A Ga atom (bonded to 4 O; 3.12 Å from the defect) at interstitial H (charge +1; as a hydroxyl; nearest metals Ga at 2.5 Å, In at 2.6 Å, In at 2.9 Å, Ga at 3.1 Å and Ga at 3.2 Å) in amorphous indium-gallium oxide (1:1 In:Ga) was studied in LAK on r²SCAN geometries (remark: such values missed their lab check; a learned potential made the glass), where its nuclear quadrupole coupling constant C_Q of ⁷¹Ga equals 12.9 MHz.

gaseous OsF6 (name: osmium hexafluoride) was studied in G0W0@ωB97X-D3(BJ)//ωB97X-D3(BJ) (remark: not checked against measurements), where its BE of occupied level 13 (levels counted from the highest, degeneracies grouped) equals 37.5 eV and its BE of occupied level 14 (levels counted from the highest, degeneracies grouped) equals 38.2 eV.

P diffusion along the coincidence interface of Rh(111) with Al-terminated α-Al2O3(0001) (3:1 coincidence cell, rotation angle 30°, Al2O3 strained by -2.2% and -2.2%) was studied in PBEsol (remark: the same calculation in r2SCAN missed its lab check; an idealized interface; the cell's two interfaces act on each other across the thin layer), where its migration energy of the P–vacancy pair on Rh sites along [-101] equals 0.95 eV, its migration energy of the P–vacancy pair on Rh sites along [1-21] equals 0.95 eV, its Em of the P interstitial/interstitialcy along [-101] equals 0.84 eV and its Em of the P interstitial/interstitialcy along [1-21] equals 0.84 eV.

Within transition-state theory on rev-vdW-DF2//r²SCAN+rVV10, the reaction SiH2Cl2(g) → SiH2Cl* + Cl* (dissociative adsorption) at two top atoms that face each other across a trough (bare Si and bare Si) on otherwise H-covered Si(110) (1.25 nm² cell) (remark: r2SCAN+rVV10 missed its lab check on barriers; a lower path may exist) is found to have a log10 of the rate in s⁻¹ per unoccupied site for gas-phase reactant at 1 Torr crossing the barrier at 400 °C of 2.0, a log10 of the rate in s⁻¹ per unoccupied site for gas-phase reactant at 1 Torr crossing the barrier at 600 °C of 2.0, a log10 of the rate in s⁻¹ per unoccupied site for gas-phase reactant at 1 Torr crossing the barrier at 800 °C of 2.0, a log10 of the rate in s⁻¹ per unoccupied site for gas-phase reactant at 1 Torr crossing the barrier at 1000 °C of 2.0, a log k (base 10, s⁻¹) referenced to the adsorbed state, T = 400 °C of 10.5 and a log k (base 10, s⁻¹) referenced to the adsorbed state, T = 600 °C of 10.7.

Within optB88-vdW//rev-vdW-DF2, O3* dissociation into O2* + O* on the Ir(111) surface at an acac coverage of 1.9 nm⁻² (1.61 nm² cell, acac: acetylacetonate) (remark: not checked against measurements; an adsorbed state may be short-lived; it may split as it lands) is found to have a reaction energy with each species adsorbed separately of -2.31 eV.

The etch step *Ta + *OH + HF(g) → *Ta-F + H2O(g) (HF turning OH into H2O) on amorphous Ta2O5 with a surface OH concentration of 4.7 × 10¹⁴ cm⁻² (Ta site with six starting O neighbours at 1.90, 1.90, 1.90, 2.04, 2.09, 2.10 Å, cell area 1.27 nm²) was studied in rev-vdW-DF2//r²SCAN+rVV10 (remark: not checked against measurements; a better way to the gas may need less; one patch of a glass that a learned potential made; the surface is metastable, as it has a lower form), where its desorption energy E_des of the volatile product equals 1.16 eV.

Within r²SCAN+rVV10, antipolar Pbca HfO2:La (La on 6.25% of cation sites, compensating O vacancies on 1.56% of O sites), adjacent cation planes normal to b of the polar phase filled with dopant in turn (Hf30La2O63 supercell, zero stress) (remark: not checked against measurements) is found to have a theoretical energy gap (counting any defect levels) of 4.58 eV.

Within LAK on r²SCAN geometries, a Ga atom (bonded to 5 O at 1.87 to 2.08 Å) in amorphous In-Ga oxide (In:Ga = 1:5) (defect-free, quenched sample 8) (remark: such values missed their lab check; a learned potential made the glass) is found to have a nuclear quadrupole coupling constant C_Q of ⁷¹Ga of -8.2 MHz.

Within TASK on r²SCAN geometries, Zn2SnO4 (P4122) with Hf on 12.5% of the Sn sites (1.5×10²¹ cm⁻³) (periodic array of neutral dopants, at the undoped r2SCAN lattice, no spin-orbit coupling) (remark: not checked against measurements) is found to have an Ω_cell × rms electron–dopant matrix element Mkk′ for k and k′ 0.81 Å⁻¹ apart at 1.69 eV from the band edge of 52 eV Å³.

atomic O on the Si-terminated C49-TiSi2(021) surface (axes a < c < b, the most weakly bound atom of an adsorbed layer of 9.8 O atoms/nm² (8 per cell), with the others left on the surface, most stable site) was studied in rev-vdW-DF2 (remark: the real surface would probably be partly covered by its own adatoms; the layer reconstructs the surface, and other reconstructions may be lower), where its smallest of the three oxygen vibration frequencies in the rigid-lattice approximation equals 286 cm^-1, its second lowest of the three O normal-mode frequencies in a rigid host equals 348 cm^-1 and its highest of the three vibrational frequencies of O (host atoms fixed) equals 614 cm^-1.

Within LC-ωPBE-D3(BJ)/SMD//B3LYP-D4, the Si-C hydrolysis step in acidic wet etching of low-k OSG (modeled by the Si(OH)3-CH3 cluster) with aqueous H3O⁺ (reactants plus 4 explicit H2O, etchant conc. 1 M, dissociative mechanism) (remark: this method missed its lab check; the change with temperature is unreliable; a structure keeps a stray imaginary mode; probably too high, as the hydronium must stay beside the bond) is found to have a log10 of the Eyring rate constant per bond (s⁻¹) at 80 °C and 1 M etchant of -13.6 and a log10 of the Eyring rate constant per bond (s⁻¹) at 160 °C and 1 M etchant of -10.3.

Co on the Si site (Co_Si) in disilicon dinitride oxide [Cmc2_1] (q = +1, S = 3, approximate C1 symmetry) was studied in PBEsol on HSE06 geometries (remark: not a gapped ground state in this method), where its total cobalt spin population equals 2.94 electrons, its total nitrogen spin population equals 2.32 electrons, its total oxygen spin population equals 0.60 electrons and its total silicon spin population equals 0.14 electrons.

Cl solute at the Σ = 27 (115)[1-10] symmetrical tilt boundary in face-centred cubic Cu (on Cu sites, solute coverage 3.01 atoms/nm²) was studied in r²SCAN + Landauer transport (remark: this method missed its lab check on pure metals' clean boundaries; may depend on the cell's size; the solute changed the boundary's structure; may not be converged), where its segregation-induced change in GB specific resistance equals 0.298 fΩ m², its area-specific resistance equals 0.420 fΩ m², its ⟨R⟩, average electron reflection probability equals 32.2 % and its area-normalised Landauer conductance, G/A equals 0.7662 ×10¹⁵ S/m².

Within r2SCAN, B migration along the Σ9 (221)[1-10] symmetric tilt GB of bcc Mo (remark: this method missed its lab check) is found to have an energy of substitutional B relative to the lowest-energy B configuration there of 0.31 eV and a relative energy of interstitial B, referenced to the most stable B state there of 0.00 eV.

Within r2SCAN, interstitial O next to interstitial O in HfO2 [Pca21] (charge +2, at a 3-fold site of O, C1 symmetry, local vibrational mode: the highest of 3, mainly a stretch of O-O) (remark: its lab check passed, but had no case like this) is found to have a harmonic frequency of 957 cm^-1, a harmonic LVM wavenumber, double ¹⁸O substitution for ¹⁶O: one nearby O and whichever of the defect's 3 O atoms has the shortest nearest-neighbour distance of 928 cm^-1 and a harmonic vibrational frequency with one ¹⁶O atom 1.46 Å from the defect's O replaced by ¹⁸O of 934 cm^-1.

Within DD-r²SCAN, Mn on Ga's site next to interstitial Li in wurtzite GaN [P63mc] (in its lowest form at each charge) (remark: the pair may not be bound; not checked against measurements) is found to have a relaxation volume for q = +2, EF at the VBM of 5.4 Å3, a relaxation volume in charge state +2 with the Fermi level at the conduction band minimum of 17.5 Å3, a sensitivity of the defect formation energy to biaxial tensile strain in the (001) plane, charge state +2, electron chemical potential at the VBM of -201 meV/%, a rate of change of the formation energy with uniaxial-stress tensile strain along [100], q = +2, Fermi energy at the valence band edge, lowest value over orientations of -84 meV/% and a formation energy change per unit tensile strain under [100] uniaxial stress, highest value over orientations, q = +2, EF at the valence band maximum of -36 meV/%.

Interstitial Zn diffusion in zinc-blende boron monoarsenide (path: the lowest for long-range travel, charge +2) was studied in PBEsol (remark: not checked against measurements), where its migration barrier equals 1.43 eV, its pressure derivative of the migration barrier, dE_m/dP equals 2.5 Å3, its strain derivative of the migration barrier for biaxial strain in the (001) plane (tensile positive) equals -33 meV/%, its min. dE_m/dε over orientations (uniaxial stress ∥ [110], tensile ε > 0) equals -43 meV/% and its max. dE_m/dε over orientations (uniaxial stress ∥ [110], tensile ε > 0) equals 11 meV/%.

An O atom (bonded to 1 In, 1 Ga and 2 Zn at 1.90 to 2.11 Å) in amorphous In-Ga-Zn oxide (In:Ga:Zn = 2:3:1) (defect-free, quenched sample 4) was studied in r²SCAN with semicore states (remark: such values missed their lab check; a learned potential made the glass), where its C_Q (e²qQ/h) of ¹⁷O equals -1.97 MHz.

The reaction Zn-O-H* + GaMe3 → Zn-O-GaMe2* + CH4 (next cycle's ligand exchange; following O-H* + ZnMe2 → O-ZnMe* + CH4 and then O-ZnMe* + H2O → O-Zn(OH)* + CH4; the grafted Zn is bonded to one O and one OH of the surface) on α-cristobalite SiO2(101) with a single-silanol density of 4.9 nm⁻² (1.63 nm² supercell) was studied in r²SCAN+rVV10 (remark: charges from the smooth valence density), where its Bader charge on the reacting O atom in the transition state equals -1.25 e, its Bader charge on the reacting H atom in the transition state equals 0.46 e, its Bader charge on the reacting Ga atom in the transition state equals 1.39 e and its Bader charge on the reacting C atom in the transition state equals -0.41 e.

Within PBE0-D3(BJ)//ωB97X-D3(BJ), the gas-phase silylation Ru(acac)2(CO)2 + SiH2Cl2 → Ru(SiHCl2)(acac)(CO)2 + Hacac (Hacac: acetylacetone (enol), acac: acetylacetonate) (remark: not checked against measurements; part of the path wasn't followed, so the barrier may be higher) is found to have a H(TS) − H(separated reactants) at 298 K on the singlet (S = 0) surface of 66.6 kJ mol⁻¹.

H2 on F/Ru(0001) at an F precoverage of 11.8 atoms/nm² (surface cell area 1.02 nm²) was studied in r²SCAN+rVV10//rev-vdW-DF2 (remark: the same calculation in rev-vdW-DF2 missed its lab check on clean surfaces; it may split as it lands; it binds differently on the clean surface), where its ΔE_ads relative to the clean surface (positive = weaker adsorption) equals 0.64 eV.

Within rev-vdW-DF2//r²SCAN+rVV10, the ligand transfer F* + AlCl(CH3)2 → CH3* + AlFCl(CH3), which hands CH3 to the added Zn atom (originally bonded to 5 F) on ZnF2(110) with an extra ZnF2 formula unit (1.65 nm² surface cell) (remark: not checked against measurements) is found to have an energy of the lowest-energy bound state located relative to the separated reactants of -3.25 eV.

A C atom (bonded to H, 2 C and Hf) of intact adsorbed HfCp(NMe2)3 on bare (010) β-Ga2O3 (at a coverage of 0.73/nm²) was studied in PBEsol ΔSCF on r²SCAN+rVV10 geometries (remark: not checked against measurements; the surface is metastable, as it has a lower form; partly dissociated, with a bond stretched by over 18%; a bond of the surface opens), where its C 1s XPS chemical shift vs. C bonded to H, 2 C and Hf in the free HfCp(NMe2)3 molecule equals -0.52 eV.

Within PBE0-D3(BJ) on r²SCAN+rVV10 geometries, the reaction As-Se + H2 → As-H + H-Se of one molecule with one As-Se bond in a-As2Se3 (lowest obtained in a survey of bonds of the same type) (remark: the same calculation in r2SCAN+rVV10 missed its lab check on reaction energies; a learned potential made the glass) is found to have a ΔEr with respect to the isolated gas molecule and the empty glass host (exothermic if < 0) of -0.10 eV.